Calculated properties

LAK on r2SCAN geometries gives a Ga atom (bonded to 4 O; 3.82 Å from the defect) at an O vacancy holding one H (charge -1; as H on metal; the missing O was bonded to 1 In, 1 Ga and 1 Zn; nearest metals In at 1.7 Å, Ga at 1.8 Å, Zn at 2.1 Å, Zn at 2.8 Å and Ga at 3.1 Å) in non-crystalline InGaZnO<sub>4</sub> formed by cooling at 3 kelvin per picosecond (remark: such values missed their lab check; a learned potential made the glass; metals trap two of the electrons, and in HSE06 such forms are almost never as stable as charge +1) a C_Q(⁷¹Ga) of -17.3 MHz.